DFT results

| crystal | case | theory | remark | ¹⁷O quadrupole coupling constant (C_Q) [MHz] | quadrupole asymmetry parameter η |
|---|---|---|---|---|---|
| amorphous In-Zn oxide (In:Zn = 1:1) | O atom (of a hydroxyl; neighbours Zn at 2.06 Å (which has 4 O), In at 2.30 Å (6 O), In at 2.37 Å (6 O); H at 0.970 Å; 0.97 Å from the defect) at interstitial H (charge -1; as a hydroxyl; nearest metals Zn at 2.7 Å, In at 2.7 Å, In at 2.8 Å, Zn at 2.8 Å and In at 3.0 Å) | HSE06 on r²SCAN geometries | such values missed their lab check; a learned potential made the glass; it may ionize in a larger cell; metals trap two of the electrons, and in HSE06 such forms are almost never as stable as charge +1; includes a lasting rearrangement of the glass | -6.60 | 0.17 |